{"formula": "As₄SSb₂Te₈", "sg": "C2/m, No. 12", "xc": "r2SCAN+rVV10", "remark": "doubtful: the gap is so narrow that the bands may be inverted", "hole effective mass (harmonic mean over directions) [m₀]": 0.238}
{"formula": "K2TaNbO6", "sg": "Pm", "case": "-4.5% biaxial strain in the (001) plane", "xc": "GGA-PBEsol", "hole effective mass (harmonic mean over directions) [m₀]": 1.583, "strain-induced change in total energy [meV atom⁻¹]": 54.51, "average of the two in-plane principal stresses (tension taken as positive) [GPa]": -8.713}
{"formula": "Zn3S2Se", "sg": "P3m1", "case": "at 3 GPa", "xc": "rSCAN", "hole effective mass (harmonic mean over directions) [m₀]": 0.369}
{"formula": "pyrochlore yttrium pyrogermanate", "case": "+2.4% [111] uniaxial strain", "xc": "LAK", "hole effective mass (harmonic mean over directions) [m₀]": 1.667}
{"formula": "SnSi5Ge6", "sg": "P-4m2", "xc": "GGA-PBE", "hole effective mass (harmonic mean over directions) [m₀]": 0.101}
{"formula": "Br₇Ca₄I", "sg": "Cm, No. 8", "xc": "r²SCAN", "hole effective mass (harmonic mean over directions) [m₀]": 1.687}
{"formula": "AuCs₃Se", "sg": "P6₃/mmc, No. 194", "case": "constrained to the Cs₃AuS lattice", "xc": "GGA-PBE", "hole effective mass (harmonic mean over directions) [m₀]": 1.999}
{"formula": "C₂HfSi", "sg": "P3m1, No. 156", "xc": "DFT-LDA", "hole effective mass (harmonic mean over directions) [m₀]": 0.804}
{"formula": "Al₃GaN₄", "sg": "Cm, No. 8", "case": "under biaxial strain of -0.75% in the (001) plane", "xc": "GGA-PBEsol", "hole effective mass (harmonic mean over directions) [m₀]": 0.666, "strain-induced change in total energy [meV atom⁻¹]": 1.519, "average of the two in-plane principal stresses (tension taken as positive) [GPa]": -2.940}
{"formula": "GeO₆Pb₂", "sg": "C222, No. 21", "xc": "GGA-PBE", "remark": "doubtful", "hole effective mass (harmonic mean over directions) [m₀]": 6.219}
{"formula": "Y3Sc2InN6", "sg": "Cm", "case": "+4.5% shear strain between [100] and [010]", "xc": "GGA-PBEsol", "hole effective mass (harmonic mean over directions) [m₀]": 0.660, "strain-induced change in total energy [meV atom⁻¹]": 8.730, "shear stress [GPa]": 4.803}
{"formula": "Cd₃HgS₅Zn", "sg": "Cm, No. 8", "xc": "GGA-PBEsol", "hole effective mass (harmonic mean over directions) [m₀]": 0.254, "Hill-averaged shear modulus GH [GPa]": 19.62, "polycrystalline Young's modulus (Hill) [GPa]": 53.38, "polycrystalline Poisson's ratio ν (Hill average)": 0.360, "polycrystalline P-wave velocity [km/s]": 4.090}
{"formula": "IMgScSe₂", "sg": "I-4m2, No. 119", "xc": "GGA-PBEsol", "hole effective mass (harmonic mean over directions) [m₀]": 1.166, "Hill-averaged shear modulus GH [GPa]": 12.60, "polycrystalline Young's modulus (Hill) [GPa]": 34.50, "c11 [GPa]": 53.15, "c12 [GPa]": 29.31}
{"formula": "magnesium fluoride (MgF₂)", "sg": "Pa-3, No. 205", "case": "pressure: 5 GPa", "xc": "GGA-PBE", "remark": "doubtful", "hole effective mass (harmonic mean over directions) [m₀]": 2.947}
{"formula": "SbSBr", "sg": "Pnma", "case": "on the lattice of SbSI", "xc": "DFT-LDA", "remark": "doubtful", "hole effective mass (harmonic mean over directions) [m₀]": 2.804}
{"formula": "scandium aluminate (ScAlO₃)", "sg": "R32, No. 155", "xc": "GGA-PBE", "remark": "doubtful", "hole effective mass (harmonic mean over directions) [m₀]": 1.799}